Calculated properties

When tetragonal Nb8Pd in No. 139 is calculated with r2SCAN meta-GGA, the g(EF) is 0.83 per eV per atom.

We ran r2SCAN meta-GGA on tetragonal CeFeSiN in No. 129 and found that its g(EF) is 0.72 per eV per atom.

We ran r2SCAN meta-GGA on monoclinic Fe2CoPt8 in No. 12 and found that its g(EF) is 0.71 per eV per atom.

We ran r2SCAN meta-GGA on rhombohedral MgHf2ZrIr4 in No. 166 and found that its g(EF) is 0.67 per eV per atom.

We ran r2SCAN meta-GGA on monoclinic Mg8PdZn3 in No. 3 and found that its g(EF) is 0.34 per eV per atom.

When hexagonal V4CuGaC2 in No. 187 is calculated with r2SCAN meta-GGA, the g(EF) is 0.60 per eV per atom.

When monoclinic Ba5Pd2Zn5 in No. 12 is calculated with r2SCAN meta-GGA, the g(EF) is 0.69 per eV per atom.

When La2Co3Si in R-3m is calculated with r2SCAN meta-GGA, the g(EF) is 0.56 per eV per atom.

When Sr2ZnIn in Fm-3m is calculated with r2SCAN meta-GGA, the g(EF) is 0.75 per eV per atom.

When trigonal Ba3InTe2O9 in No. 164 is calculated with r2SCAN meta-GGA, the g(EF) is 0.19 per eV per atom.

When orthorhombic Ni5Pt6As in No. 71 is calculated with r2SCAN meta-GGA, the g(EF) is 0.86 per eV per atom.

We ran r2SCAN meta-GGA on orthorhombic Mg3PtIn in No. 59 and found that its g(EF) is 0.33 per eV per atom.